First-principles data

Crystal, Symmetry, System, expt., Functional, Remark, Result
zinc-blende aluminium phosphide, "F4̄3m, No. 216", +3.6% uniaxial strain along [111], "unstrained AlP (F-43m): smallest direct gap = 3.6 eV (298 K, at zone centre)", DFT (LDA), -, calculated minimum direct band gap 2.767 eV
Li2RaGeSe4, I-42m, -, -, hybrid DFT (HSE06), -, calculated minimum direct band gap 2.412 eV
AgScF₄, "P4/mmm, No. 123", -, -, MS-PBEl, -, enthalpy of formation -2.78 eV per atom
CuSrSb, "P6̄m2, No. 187", -, -, hybrid DFT (HSE06), -, calculated E_g 0.00 eV
Mo2N, Pmmn, -, Mo2N (phase not stated): formation enthalpy = -19.5 kcal/mol (298 K), DFT-PBEsol, -, enthalpy of formation -0.42 eV per atom
SrMgAsCl, R3m, -, -, TASK, doubtful, hole effective mass m_h* harmonically averaged over directions 0.555 m_e
ordered Mg₁.₅Zn₀.₅SiO₄, "R3̄m, No. 166", -, -, PET-OMAD-S (machine-learned potential), -, elastic stiffness coefficient c44 92.45 GPa; VRH Poisson's ratio 0.277; polycrystalline longitudinal sound velocity 8.786 km/s; isotropic aggregate V_S 4.878 km/s; Debye temperature from elastic constants 763.7 K
GaAu₂MgCa, "F222, No. 22", -, -, PET-OMat-S (machine-learned potential), -, ω_max(Γ) of the simulation cell 251.5 1/cm
AuCuGa2Se4, I-4, -, -, SevenNet-l3i5 (machine-learned potential), without LO-TO splitting, ω_max(Γ) 215 1/cm
Au₂SiS₃, "Cmc2₁, No. 36", -, -, HSE06+D3, -, calculated E_g 2.30 eV
SnCu₅, "P2/m, No. 10", -, -, DFT (r2SCAN), -, unit-cell parameter a 3.904 Å; unit-cell edge length b 3.895 Å; volumetric mass density 9.189 g/cm3; mean nearest-neighbour (NN) spacing 2.546 Å; average distance from Sn to its 12 nearest neighbors 2.693 Å
CoSnCl5F, P1, at 2 GPa, -, DFT (LDA), -, largest local magnetic moment (spin contribution) 2.430 Bohr magnetons
SrHN, Pnma, -, -, r2SCAN+D3(BJ), without LO-TO splitting, ω_max(Γ) 3330 1/cm
Ru₄Cr₃V, "Im3̄m, No. 229", -, -, PET-OMat-S (machine-learned potential), -, atomic volume 13.4 Å3/atom
AuPt, "P4/nmm, No. 129", -, -, HISS, -, density of states within about 0.2 eV of the Fermi energy 0.440 states/eV per atom; mean Fermi speed 8.100 10⁵ m/s
GaGeO₃, "P3̄1m, No. 162", -, -, DFT (LDA), -, hole effective mass m_h* harmonically averaged over directions 0.853 m_e; G_VRH 62.63 GPa; E_Hill 162.7 GPa; elastic stiffness coefficient c11 284.4 GPa; elastic stiffness coefficient c12 98.85 GPa
SnNi₂Ta₂, "Cmmm, No. 65", -, -, DFT-PBEsol, -, bulk modulus B_0 187 GPa
BaPdBiO6, P312, on the lattice of BaPdSbO6, -, DFT-PBEsol, without LO-TO splitting, ω_max(Γ) 610 1/cm
ordered YAl₀.₅In₀.₅Br₄, "P1̄, No. 2", on the lattice of Y2AlInI8, -, evGW@r2SCAN, -, calculated E_g 5.02 eV
In₄NPAs₂, "I4̄, No. 82", -, -, DFT (LDA), -, enthalpy of formation -0.14 eV per atom
L12 NiPt₃, -, +6.75% shear strain between [110] and [001], -, DFT-PBEsol, without LO-TO splitting, ω_max(Γ) 226 1/cm
2H-CuScO₂, "P6₃/mmc, No. 194", "-3% uniaxial strain along [1-100], other dimensions held", -, r2SCAN+D3(BJ)-ATM, -, ε(0) 11.8
RhIrY₂, "Fm3̄m, No. 225", -, -, HSEsol+SOC, -, calculated E_g 0.00 eV
Ni₂Ru₃CoSc₆, "I4mm, No. 107", -, -, DFT (LDA), -, calculated E_g 0.00 eV